HSE06 on r2SCAN geometries predicts that an O atom (bonded to 1 In, 2 Ga and 1 Zn; 3.78 Å from the defect) at an O vacancy (charge +2; the missing O was bonded to 3 Ga; nearest metals Ga at 1.7 Å, Ga at 2.1 Å, Ga at 2.7 Å, Ga at 2.7 Å and In at 3.3 Å) in a-InGaZnO4 (cooling rate 3 K/ps) (remark: such values missed their lab check; a learned potential made the glass; includes a lasting rearrangement of the glass) has a ¹⁷O quadrupolar coupling constant C_Q of -3.02 MHz.
LAK on r2SCAN geometries predicts that an O atom (bonded to 2 In and 1 Ga; to 3 In and 1 Ga without the defect; 2.05 Å from the defect) at an O vacancy (charge 0; the missing O was bonded to 4 In; nearest metals In at 1.9 Å, In at 2.1 Å, In at 2.3 Å, In at 3.0 Å and Ga at 3.2 Å) in a-InGaO (In:Ga = 3:1) (remark: such values missed their lab check; a learned potential made the glass; it may ionize in a larger cell) has a ¹⁷O quadrupolar coupling constant C_Q of 2.93 MHz.
r2SCAN meta-GGA gives an O atom (bonded to 3 Ga at 1.83 to 2.02 Å) in a-InGaO (In:Ga = 1:5) (quenched sample no. 2, free of defects) (remark: such values missed their lab check; a learned potential made the glass) a ¹⁷O quadrupolar coupling constant C_Q of 5.28 MHz and an EFG tensor asymmetry of 0.38.
HSE06 on r2SCAN geometries predicts that an O atom (bonded to 3 In and 1 Zn; 3.88 Å from the defect) at an O vacancy holding one H (charge +1; as H on metal; the missing O was bonded to 4 In; nearest metals In at 1.9 Å, In at 2.3 Å, In at 2.3 Å, In at 2.4 Å and In at 3.8 Å) in amorphous indium gallium zinc oxide with an atomic ratio of In:Ga:Zn = 5:1:6 (remark: such values missed their lab check; a learned potential made the glass) has a ¹⁷O quadrupolar coupling constant C_Q of -0.60 MHz.
r2SCAN meta-GGA gives an O atom (bonded to 1 Ga and 2 Zn at 1.83 to 1.94 Å) in amorphous In-Ga-Zn oxide (In:Ga:Zn = 1:3:6) (defect-free, quenched sample 3) (remark: such values missed their lab check; a learned potential made the glass) a ¹⁷O quadrupolar coupling constant C_Q of 5.31 MHz and an EFG tensor asymmetry of 0.18.
LAK on r2SCAN geometries gives an O atom (bonded to 2 Ga and 1 Zn at 1.81 to 1.95 Å) in amorphous indium gallium zinc oxide with an atomic ratio of In:Ga:Zn = 2:1:2 (quenched sample no. 1, free of defects) (remark: such values missed their lab check; a learned potential made the glass) a ¹⁷O quadrupolar coupling constant C_Q of 4.88 MHz.
HSE06 on r2SCAN geometries predicts that an O atom (bonded to 3 In and 1 Ga; 3.94 Å from the defect) at interstitial H (charge -1; as H on metal; nearest metals In at 1.8 Å, Ga at 2.1 Å, In at 2.3 Å, Ga at 3.3 Å and In at 3.4 Å) in a-InGaO (In:Ga = 1:1) (remark: such values missed their lab check; a learned potential made the glass; usually not the lowest form at this charge; the sign means little, as η is near 1) has a ¹⁷O quadrupolar coupling constant C_Q of -1.88 MHz.
r2SCAN with semicore states gives an O atom (bonded to 1 Ga and 3 Zn at 1.92 to 2.04 Å) in amorphous indium gallium zinc oxide with an atomic ratio of In:Ga:Zn = 1:1:4 (quenched sample no. 3, free of defects) (remark: such values missed their lab check; a learned potential made the glass) a ¹⁷O quadrupolar coupling constant C_Q of -2.72 MHz.
LAK on r2SCAN geometries predicts that an O atom (bonded to 3 In and 1 Zn; 3.55 Å from the defect) at interstitial H (charge -1; as a hydroxyl; nearest metals Zn at 2.5 Å, Ga at 2.9 Å, In at 2.9 Å, Ga at 2.9 Å and In at 3.0 Å) in amorphous indium gallium zinc oxide with an atomic ratio of In:Ga:Zn = 3:1:2 (remark: such values missed their lab check; a learned potential made the glass; it may ionize in a larger cell; metals trap two of the electrons, and in HSE06 such forms are almost never as stable as charge +1) has a ¹⁷O quadrupolar coupling constant C_Q of 1.93 MHz.
LAK on r2SCAN geometries gives an O atom (bonded to 3 In; 3.22 Å from the defect) at an O vacancy (charge +2; the missing O was bonded to 3 In; nearest metals In at 2.2 Å, In at 2.6 Å, In at 2.7 Å, In at 3.4 Å and In at 3.7 Å) in amorphous In2O3 (a-In2O3) (remark: such values missed their lab check; a learned potential made the glass; includes a lasting rearrangement of the glass) a ¹⁷O quadrupolar coupling constant C_Q of 4.88 MHz.
HSE06 on r2SCAN geometries gives an O atom (bonded to 2 In, 2 Ga and 1 Zn at 1.83 to 2.57 Å) in amorphous indium gallium zinc oxide with an atomic ratio of In:Ga:Zn = 4:2:3 (quenched sample no. 5, free of defects) (remark: such values missed their lab check; a learned potential made the glass) a ¹⁷O quadrupolar coupling constant C_Q of -2.58 MHz.
r2SCAN with semicore states predicts that an O atom (bonded to 2 In and 1 Zn at 1.95 to 2.15 Å) in amorphous indium gallium zinc oxide with an atomic ratio of In:Ga:Zn = 2:2:1 (quenched sample no. 7, free of defects) (remark: such values missed their lab check; a learned potential made the glass) has a ¹⁷O quadrupolar coupling constant C_Q of 6.25 MHz.
LAK on r2SCAN geometries predicts that an O atom (bonded to 3 Ga; 3.80 Å from the defect) at an O vacancy holding one H (charge -1; as H on metal; the missing O was bonded to 2 Ga and 2 Zn; nearest metals Ga at 1.4 Å, Ga at 1.7 Å, Ga at 2.1 Å, Ga at 3.0 Å and Ga at 3.6 Å) in a-GaZnO (Ga:Zn = 5:1) (remark: such values missed their lab check; a learned potential made the glass; metals trap two of the electrons, and in HSE06 such forms are almost never as stable as charge +1) has a ¹⁷O quadrupolar coupling constant C_Q of 5.56 MHz.
r2SCAN meta-GGA predicts that an O atom (bonded to 3 Ga; 2.31 Å from the defect) at an O vacancy holding one H (charge -1; as H on metal; the missing O was bonded to 4 Ga; nearest metals Ga at 1.7 Å, Ga at 2.0 Å, Ga at 2.2 Å, Ga at 2.2 Å and Ga at 3.3 Å) in a-InGaO (In:Ga = 1:2) (remark: such values missed their lab check; a learned potential made the glass; it may ionize in a larger cell; metals trap two of the electrons, and in HSE06 such forms are almost never as stable as charge +1) has a ¹⁷O quadrupolar coupling constant C_Q of 4.88 MHz and an EFG tensor asymmetry of 0.25.
LAK on r2SCAN geometries gives an O atom (bonded to 1 In, 1 Ga and 2 Zn at 1.96 to 2.13 Å) in amorphous indium gallium zinc oxide with an atomic ratio of In:Ga:Zn = 1:2:1 (quenched sample no. 2, free of defects) (remark: such values missed their lab check; a learned potential made the glass) a ¹⁷O quadrupolar coupling constant C_Q of 2.05 MHz.
HSE06 on r2SCAN geometries predicts that an O atom (bonded to 2 In, 1 Ga and 1 Zn at 1.86 to 2.26 Å) in amorphous In-Ga-Zn oxide (In:Ga:Zn = 1:1:2) (defect-free, quenched sample 6) (remark: such values missed their lab check; a learned potential made the glass) has a ¹⁷O quadrupolar coupling constant C_Q of -2.55 MHz.
r2SCAN meta-GGA predicts that an O atom (bonded to 1 Ga and 2 Zn; 3.18 Å from the defect) at interstitial H (charge -1; as H on metal; nearest metals Zn at 1.6 Å, Zn at 1.6 Å, Zn at 2.6 Å, Zn at 2.8 Å and Zn at 3.5 Å) in a-GaZnO (Ga:Zn = 1:2) (remark: such values missed their lab check; a learned potential made the glass; usually not the lowest form at this charge; includes a lasting rearrangement of the glass; the sign means little, as η is near 1) has a ¹⁷O quadrupolar coupling constant C_Q of 5.23 MHz and an EFG tensor asymmetry of 0.98.
HSE06 on r2SCAN geometries gives an O atom (bonded to 3 In; 3.13 Å from the defect) at an O vacancy holding one H (charge +1; as H on metal; the missing O was bonded to 4 In; nearest metals In at 2.2 Å, In at 2.2 Å, In at 2.3 Å, In at 2.3 Å and In at 3.4 Å) in amorphous indium gallium zinc oxide with an atomic ratio of In:Ga:Zn = 10:1:1 (remark: such values missed their lab check; a learned potential made the glass) a ¹⁷O quadrupolar coupling constant C_Q of 2.77 MHz.
LAK on r2SCAN geometries gives an O atom (bonded to 3 Ga; 3.75 Å from the defect) at an O vacancy holding one H (charge -1; as H on metal; the missing O was bonded to 3 Ga; nearest metals Ga at 1.7 Å, Ga at 1.9 Å, Ga at 2.2 Å, Ga at 2.7 Å and Ga at 3.2 Å) in amorphous Ga2O3 (remark: such values missed their lab check; a learned potential made the glass; metals trap two of the electrons, and in HSE06 such forms are almost never as stable as charge +1) a ¹⁷O quadrupolar coupling constant C_Q of 3.24 MHz.
r2SCAN meta-GGA predicts that an O atom (bonded to 3 Ga and 1 Zn; 3.44 Å from the defect) at an O vacancy holding two H (charge +2; as one H on metal and a hydroxyl; the missing O was bonded to 2 Ga and 1 Zn; nearest metals Ga at 1.7 Å, Zn at 1.9 Å, Ga at 2.5 Å, Ga at 3.1 Å and In at 3.5 Å) in amorphous indium gallium zinc oxide with an atomic ratio of In:Ga:Zn = 1:3:2 (remark: such values missed their lab check; a learned potential made the glass) has a ¹⁷O quadrupolar coupling constant C_Q of -1.42 MHz and an EFG tensor asymmetry of 0.39.
r2SCAN meta-GGA predicts that an O atom (bonded to 2 Ga and 1 Zn; 3.23 Å from the defect) at interstitial H (charge -1; as a hydroxyl; nearest metals Ga at 2.3 Å, Ga at 2.4 Å, Ga at 2.5 Å, In at 2.5 Å and In at 2.8 Å) in amorphous In-Ga-Zn oxide (In:Ga:Zn = 2:3:1) (remark: such values missed their lab check; a learned potential made the glass; it may ionize in a larger cell; metals trap two of the electrons, and in HSE06 such forms are almost never as stable as charge +1) has a ¹⁷O quadrupolar coupling constant C_Q of 5.43 MHz and an EFG tensor asymmetry of 0.40.
LAK on r2SCAN geometries predicts that an O atom (bonded to 2 In and 2 Zn; to 1 In and 2 Zn without the defect; 3.06 Å from the defect) at interstitial H (charge -1; as a hydroxyl; nearest metals Zn at 2.3 Å, Zn at 2.5 Å, In at 2.7 Å, In at 2.9 Å and In at 2.9 Å) in amorphous In-Zn oxide (In:Zn = 2:1) (remark: such values missed their lab check; a learned potential made the glass; it may ionize in a larger cell; metals trap two of the electrons, and in HSE06 such forms are almost never as stable as charge +1; includes a lasting rearrangement of the glass) has a ¹⁷O quadrupolar coupling constant C_Q of -2.40 MHz.
r2SCAN meta-GGA predicts that an O atom (bonded to 1 In and 2 Ga at 1.84 to 2.06 Å) in amorphous indium gallium zinc oxide with an atomic ratio of In:Ga:Zn = 2:1:1 (quenched sample no. 3, free of defects) (remark: such values missed their lab check; a learned potential made the glass) has a ¹⁷O quadrupolar coupling constant C_Q of 5.23 MHz and an EFG tensor asymmetry of 0.33.
LAK on r2SCAN geometries gives an O atom (bonded to 3 In and 1 Zn at 2.13 to 2.16 Å) in a-InZnO (In:Zn = 5:1) (quenched sample no. 2, free of defects) (remark: such values missed their lab check; a learned potential made the glass) a ¹⁷O quadrupolar coupling constant C_Q of 2.23 MHz.